BaZnIn$_3$ (space group #107), (100) surface plane, thickness t = 4.7 Å by PET-OMat-S (machine-learned potential) → E$_{surf}$ 0.54 J/m^2
rutile-type SiO$_2$, (100) surface plane, thickness t = 10.5 Å by PBEsol → E$_{surf}$ 1.29 J/m^2; vs lab value: SiO2 (amorphous): mean surface energy 0.26 J/m² (296 K, total surface energy, anhydrous, heat of solution)
CaMgGa$_2$Al (space group #119), (100) surface plane, thickness t = 6.4 Å by PET-OMat-S (machine-learned potential) → E$_{surf}$ 0.84 J/m^2
PbBiO$_2$F (space group #11), (010) surface plane, thickness t = 7.7 Å by r²SCAN+rVV10 → E$_{surf}$ 0.43 J/m^2